First-principles data

## monoclinic Hf$_{3}$SnS$_{8}$ in P2/m, 2D form, 1-layer-thick film
HISS results
electron effective mass: 0.33 m_e

## Ga6PAs5 in C2
MS0 results
electron effective mass: 0.06 m_e

## trigonal ScInN$_{2}$ in P3m1
PBEsol results
electron effective mass: 0.20 m_e

## rhombohedral Sr$_{2}$YSbO$_{6}$ in R$\bar{3}$
r²SCAN results
electron effective mass: 0.43 m_e